- 3C-silicon carbide (space group F4̄3m, #216), Cd-on-C substitution, q = +1, 3 unpaired spins, without phonon-carrier scattering: PBEsol (partly with r2SCAN force constants) + T-matrix and Boltzmann transport (remark: the same calculation in r2SCAN missed its lab check on dopants that give free carriers; the defect's scattering is probably a little low; leaves out scattering by the defect's spin or reorientation; may not be converged in the phonon mesh; rough, as it's largely extrapolated to long waves; from a small supercell, whose images affect the defect strongly) lattice thermal conductivity at 300 K for a defect concentration of 1 × 10²¹ cm⁻³ 43.5 W/mK